First-principles data

* AlGa2PAs2 [C2/m]: DFT (LDA) (remark: doubtful: it includes the strain energy of another functional's geometry) energy of mixing from Al3PAs2 and Ga3PAs2 in the Immm structure 11.00 meV/atom